Calculated properties

MoPd₂ (Immm, no. 71) / DFT-PBEsol (remark: without LO-TO splitting) / highest phonon wavenumber at q = 0 (without LO–TO splitting) 219 cm⁻¹
MgGaAlSe₃Te (P1, no. 1) / PBEsol+D3 (remark: doubtful) / m_h* (harmonic average over directions) 0.388 m_0